Simulation summary

Crystal & Symmetry & Case & Functional & Remark & Result \\
\hline
rhombohedral Pb2ZrTiO6 & R3m, No. 160 & vanadium replacing lead, Wyckoff 3a site with 9 O neighbours, mean distance 2.77 Å, chemical potentials set to the elemental phases & HSE06 & a hybrid suits this metal reservoir poorly; not checked against measurements & ΔHf (EF = E_VBM + Eg/2) -2.05 eV; energetically most favorable charge state, Fermi level halfway between VBM and CBM 1 e; defect formation energy of the +3 charge state for EF at the valence band edge -7.69 eV; defect formation energy of the +1 charge state for EF at the valence band edge -4.01 eV; defect formation energy of the 0 charge state for EF at the valence band edge -1.56 eV; defect formation energy of the -1 charge state for EF at the valence band edge 1.58 eV \\
*Si3H8 + *F → *SiH3SiH2SiH2 + *HF on the mixed Si/Ti-terminated Ti5Si3(0001) surface & - & - & RPBE//rev-vdW-DF2 & not checked against measurements; the program warned about an electronic state; an adsorbate has partly split & reaction energy for separately adsorbed reactants and products 1.53 eV \\
ZB GaAs & - & Vac_{Ga}-H_{i} complex, energetically preferred configuration in each charge state & HSE06 & - & trace of the relaxation volume tensor for q = -1, EF at the VBM -6.0 Å3; relaxation volume ΔV_rel of the -1 charge state, Fermi energy at the conduction band edge -24.9 Å3; minimum dE_f/dε over defect orientations for biaxial tensile strain in the (001) plane, q = -1, EF at the VBM 11 meV/%; biaxial strain coefficient of the defect formation energy ((001) plane, tensile positive), highest value over all orientations, charge state -1, Fermi energy at the valence-band edge 42 meV/%; minimum ∂E_form/∂ε over orientations, uniaxial tension along [110] with lateral relaxation, charge state -1, Fermi level at Ev -10 meV/%; strain coefficient of the formation energy (tension positive) for uniaxial loading along [110] with free lateral relaxation, most positive over orientations, charge -1, Fermi level at EV 35 meV/% \\
clean m-HfO2(001) & - & surface O atom (bonded to Hf, and to W of the adsorbate; 1.1 Å above the adsorbate-free surface's top heavy atom) beside intact adsorbed WF6, surface coverage 0.95 nm⁻² & r2SCAN ΔSCF on r2SCAN+rVV10 geometries & its lab check passed, but had no case like this; the surface is metastable, as it has a lower form; at best metastable, as a reacted form is lower; a bond of the surface opens; less sure, as electrons probably drifted into a level that the hole pulls down & O 1s BE (vs. E_vac of the adsorbate-free surface, one-point calibration to experiment) 537.98 eV; XPS chemical shift of O 1s from the substrate component 1.93 eV; core-hole screening contribution to the O 1s BE shift relative to the substrate signal 0.10 eV \\
adlayer of EtCp on Al-terminated Ni2Al3(10-11) & - & cell cross-section 1.93 nm^2 & r2SCAN+rVV10//rev-vdW-DF2 & not checked against measurements & adsorbate formation energy averaged over the layer, 0.5 nm⁻², with chemical potentials set by CH4(g) and H2(g) 6.18 eV; adsorbate formation energy averaged over the layer, 1.0 nm⁻², with chemical potentials set by CH4(g) and H2(g) 6.26 eV; adsorbate formation energy averaged over the layer, 1.6 nm⁻², with chemical potentials set by CH4(g) and H2(g) 6.36 eV; adsorbate formation energy averaged over the layer, 2.1 nm⁻², with chemical potentials set by CH4(g) and H2(g) 6.42 eV; adsorbate formation energy averaged over the layer, 2.6 nm⁻², with chemical potentials set by CH4(g) and H2(g) 6.56 eV; adsorbate formation energy averaged over the layer, 3.1 nm⁻², with chemical potentials set by CH4(g) and H2(g) 6.77 eV \\
reaction Rh(cod)(Cp)* → Rh(cod)* + (Cp)* on Rh(211) precovered with 7.3 CO per nm² & - & 1.78 nm² cell, cod: 1,5-cyclooctadiene & r2SCAN+rVV10//rev-vdW-DF2 & the same calculation in rev-vdW-DF2 missed its lab check on clean surfaces' barriers; the slab's lower magnetic state isn't used & saddle-point energy with respect to the gaseous reactant -2.51 eV; change in transition-state energy from the clean surface, with both energies relative to the gas 0.94 eV \\
shorted MFM stack of CoAl(110)/o-Hf0.5Zr0.5O2(001) (Pca21)/CoAl(110) & - & 8 cation planes thick, ordered alloy, CsCl-type CoAl strained to fit the film, abrupt single-domain model, polarization counted from cubic fluorite, polarized from bottom to top, with one O vacancy in the outermost layer at the bottom interface, one per 79 Å², neutral cell, planes counted from the interface that the polarization points away from & r2SCAN+rVV10 & not checked against measurements; the electrode is strained by up to 6.9% & defect-induced band shift in cation layer 7 with respect to the Fermi level 0.02 eV; defect-induced band shift in cation layer 8 with respect to the Fermi level 0.00 eV \\
clean aluminum (111) surface & - & ordered monolayer of the carboxylic acid C13H26O2 (R-COOH → RCOO* + ½ H2, R = dodecyl), Γ = 4.84 molecules nm⁻², 1/cell & optB88-vdW on rev-vdW-DF2 geometries & not checked against measurements; noisy by about 0.05 eV & WF of the uncoated surface 4.26 eV \\
a-In–Ga–Zn–O with cation ratio In:Ga:Zn = 2:3:1 & - & O atom (bonded to 1 In and 2 Ga; 3.99 Å from the defect) at an O vacancy holding two H (charge +2; as one H on metal and a hydroxyl; the missing O was bonded to 1 In and 2 Ga; nearest metals Ga at 1.9 Å, In at 1.9 Å, Ga at 3.1 Å, Ga at 3.2 Å and Ga at 3.6 Å) & r2SCAN & not checked against measurements; a learned potential made the glass; includes a lasting rearrangement of the glass; without the cell's charged background, about 0.2 eV higher per unit of positive charge; with the core hole its sign may differ & initial-state ΔBE(O 1s) vs. the O mean in the defect-free film -0.25 eV; initial-state oxygen 1s core-electron binding energy minus that of the same atom without the defect -0.44 eV \\
t-HfO2:Y (P42/nmc) with 6.25% Y on the cation sublattice and 1.56% charge-compensating V_O on the O sublattice & - & on a (111) polar-phase template at -3% epitaxial strain, in its own energetically favored orientation, one Hf30Y2O63 quasirandom configuration & HSE06 on r2SCAN+rVV10 geometries & not checked against measurements; the tetragonal cell is distorted, and is tetragonal only on average & ΔE_HOMO relative to the polar Pca2_1 film, aligned at the anions -0.07 eV; conduction-band offset relative to the polar Pca21 film (anion-aligned) 0.53 eV \\
Si(100)-(2×1), with one OH and one H on each dimer, and every OH on the same side of the row & - & Cl atom (bonded to Sn; Cl-Sn 2.34 Å) of intact adsorbed SnCl4, coverage 0.85 per nm² & HSE06 ΔSCF on r2SCAN+rVV10 geometries & not checked against measurements; the surface is metastable, as it has a lower form; at best metastable, as a reacted form is lower; less sure, as electrons probably drifted into a level that the hole pulls down & Cl 2p3/2 binding energy shift relative to Cl bonded to Sn in gas-phase SnCl4 -2.85 eV \\
MoS2 & - & S recoil, 2H polytype, 3-fold Mo-coordinated, 150-atom supercell at 0 K, r2SCAN+rVV10 lattice constants, recoil along [-1 0.04 0.96 0.42], 4° from the nearest bond direction, impact parameter 0.2 Å to the Mo atom 2.4 Å ahead & r2SCAN molecular dynamics & - & maximum displacement of the primary knock-on atom after a recoil of 6.91 eV 0.75 Å; maximum displacement of the primary knock-on atom after a recoil of 11.9 eV 1.42 Å; maximum displacement of the primary knock-on atom after a recoil of 17.2 eV 2.10 Å; maximum displacement of the primary knock-on atom after a recoil of 20.6 eV 2.55 Å; maximum displacement of the primary knock-on atom after a recoil of 22.6 eV 2.74 Å; maximum displacement of the primary knock-on atom after a recoil of 24.8 eV 6.22 Å \\
shorted FeCAP made of (001)-oriented Pca21 ZrO2 and (0001)-oriented, boron-terminated TiB2 electrodes & - & sharp-interface monodomain model, 8 cation planes, TiB2 (AlB2 prototype) strained to the film's in-plane cell, cubic fluorite reference for P & PBEsol with a finer k-mesh on r2SCAN+rVV10 geometries & the same calculation in r2SCAN+rVV10 missed its lab check; includes any change in the interface's bonding & switching-induced shift of the electron injection barrier (P away from minus toward the electrode) -0.63 eV \\
the reaction Ta(NH3)Cp(CO)3* → TaCp(CO)3* + NH3* on N-terminated ε-TaN(10-11) & - & - & RPBE//rev-vdW-DF2 & the top lies below the separated reactants or products & reaction barrier measured from the adsorbed reactant -0.20 eV \\
a 3-atom Mn cluster on Pt(111) & - & lowest form found, unreacted with the surface & PBEsol & the same calculation in r2SCAN+rVV10 missed its lab check & energy gain per atom on clustering of isolated adatoms (positive if clustering is favorable) 0.00 eV; E_(N−1) + E1 − EN (adsorbed clusters and isolated adatom) 0.08 eV; Eb/n relative to isolated gas-phase atoms (positive = bound) 4.36 eV \\
bare NiAl(110) & - & ordered monolayer of the sulfonic acid C8H18O3S (R-SO3H → RSO3* + ½ H2, R = octyl) & r2SCAN+rVV10 on rev-vdW-DF2 geometries & this kind of calculation missed its lab check & surface coverage giving the lowest energy per molecule, out of 3.46 and 4.33 4.33 molecules/nm² \\